Compound  Space group  Method  Average ε∞  Long-wavelength refractive index n∞ averaged over polarisation directions
Sr2CaF6  Immm  PBEsol  2.302  1.517
NaKAsH  P3m1  r2SCAN  4.626  2.151
SiGeN2  Pmn21  PBEsol  5.789  2.406
Bi2K2O5  P1  PBEsol  3.893  1.973